Calculated properties

formula; symmetry; method; median optical excitation energy [eV]; enthalpy of mixing ΔH_mix from the F-43m end members BaSrAgSb and BaSrCuSb [meV/atom]
Ba4Sr4Cu3AgSb4; P-43m; PBEsol; 0.727; 0.483